DFT results

Task: estimate the DFT-HSE06 result for NbV7B8 in C2, no. 5.
Answer: density of states within about 0.4 eV of the Fermi level 0.256 states/eV per atom and energy of mixing from VB and NbB in the I41/amd structure 35.52 meV/atom

Q: What does DFT-HSE06 give for Zr2InC in R-3m?
A: The density of states within about 0.4 eV of the Fermi level is 0.258 states/eV per atom.

Q: What does PBEsol+SOC give for Sc2FeCo3 in P6_3/mmc, no. 194?
A: The density of states within about 0.4 eV of the Fermi level is 1.131 states/eV per atom, the largest spin moment on one atom is 1.946 μB and the largest orbital moment on one atom, in size is 0.057 μB.

Task: estimate the vdW-DF3-opt1 result for neutral Sc_Au in ScNi2Au in P4/mmm, no. 123 (supercell size: 32 atoms).
Answer: density of states within about 0.4 eV of the Fermi level 0.357 states/eV per atom

Q: What does DFT-r2SCAN give for MnPdNi3 in C2, no. 5?
A: The density of states within about 0.4 eV of the Fermi level is 0.762 states/eV per atom, the spin polarisation near the Fermi level is -60.37 % and the largest spin moment on one atom is 3.776 μB.

Task: estimate the DFT-PBEsol result for Sn_Co in L12 TiCo3 in Pm-3m, no. 221 (sublattice concentration 1/24).
Answer: density of states within about 0.4 eV of the Fermi level 1.245 states/eV per atom, spin polarisation near the Fermi level -20.28 % and largest spin moment on one atom 0.705 μB

Q: What does DFT-r2SCAN give for neutral V_Sc (next to 2 O, 1 P and 3 S) in Sc6P2S3O in P-1, no. 2 (supercell size: 36 atoms)?
A: The density of states within about 0.4 eV of the Fermi level is 0.351 states/eV per atom.

Q: What does r2SCAN+rVV10 give for Ti8Al3 in C2/m, no. 12?
A: The density of states within about 0.4 eV of the Fermi level is 0.978 states/eV per atom.

Q: What does r2SCAN+SOC give for Ag2In3Sn3 in C222, no. 21?
A: The density of states within about 0.4 eV of the Fermi level is 0.363 states/eV per atom.

Task: estimate the r2SCAN+SOC result for Zn_Mg (next to 4 Ag and 4 Mg) in Mg2LaAg in F-43m, no. 216 (sublattice concentration 1/16).
Answer: density of states within about 0.4 eV of the Fermi level 0.561 states/eV per atom

Q: What does DFT-PBEsol give for In2Ga5GeP2Sb6 in Cm, no. 8 (mid pair)?
A: The density of states within about 0.4 eV of the Fermi level is 0.095 states/eV per atom and the interaction energy of the pair (negative for attraction) is -0.236 eV.

Task: estimate the DFT-r2SCAN result for Ti2TaSi4Ge2 in C2, no. 5.
Answer: density of states within about 0.4 eV of the Fermi level 0.300 states/eV per atom, shear modulus (Hill average) 133.6 GPa, Young's modulus (Hill average) 311.9 GPa, energy of mixing from Ti2TaGe6 and Ti2TaSi6 in the C222 structure 16.75 meV/atom, Poisson's ratio (Hill average) 0.167 and longitudinal speed of sound in a polycrystal 7.056 km/s

Task: estimate the DFT-PBEsol result for Ni substituting for Au (site 1 of 2) in Au3Ag12Cu in P4/mmm (1 in 6).
Answer: density of states within about 0.4 eV of the Fermi level 0.335 states/eV per atom

Task: estimate the DFT-PBEsol result for Sn_Ge (6-fold site) in ZrRh6Ge4 in P-6m2, no. 187 (25% Sn-doped).
Answer: density of states within about 0.4 eV of the Fermi level 0.476 states/eV per atom

Task: estimate the DFT-PBEsol result for Ti2In2N in C2/m, no. 12.
Answer: density of states within about 0.4 eV of the Fermi level 0.519 states/eV per atom

Task: estimate the r2SCAN+SOC result for neutral V_Si (next to 5 Si, 2 Ta and 3 W) in TaWSi4 in C2/m, no. 12 (supercell size: 36 atoms).
Answer: density of states within about 0.4 eV of the Fermi level 0.301 states/eV per atom

Q: What does r2SCAN+rVV10 give for Ca2RuNiGe2 in P-4m2, no. 115?
A: The density of states within about 0.4 eV of the Fermi level is 0.574 states/eV per atom.

Task: estimate the HISS result for Ge_C (next to 2 Hf and 4 Ti) in Ti3Hf2C2N3 in C2, no. 5 (sublattice concentration 1/10).
Answer: density of states within about 0.4 eV of the Fermi level 0.271 states/eV per atom

Q: What does DFT-PBEsol give for neutral Ba_i in BaPd2Ga in Pmmn, no. 59 (supercell size: 32 atoms)?
A: The density of states within about 0.4 eV of the Fermi level is 0.392 states/eV per atom.

Q: What does DFT-HSE06 give for a neutral B interstitial in Cu8Sb in I4/mmm (27-atom cell)?
A: The density of states within about 0.4 eV of the Fermi level is 0.245 states/eV per atom.

Task: estimate the BLYP result for La5P4Sb in C2/m, no. 12.
Answer: density of states within about 0.4 eV of the Fermi level 0.188 states/eV per atom

Task: estimate the DFT-r2SCAN result for TiTe4 in P4/mcc, no. 124.
Answer: density of states within about 0.4 eV of the Fermi level 0.308 states/eV per atom, shear modulus (Hill average) 22.39 GPa, Young's modulus (Hill average) 53.83 GPa, elastic constant C11 77.82 GPa, elastic constant C12 17.36 GPa and elastic constant C13 4.13 GPa

Task: estimate the DFT-HSE06 result for As_W in tungsten hemiboride in I4/mcm, no. 140 (sublattice concentration 1/16).
Answer: density of states within about 0.4 eV of the Fermi level 0.390 states/eV per atom

Q: What does DFT-r2SCAN give for Zr2Ta2AlC3 in P3m1, no. 156?
A: The density of states within about 0.4 eV of the Fermi level is 0.309 states/eV per atom.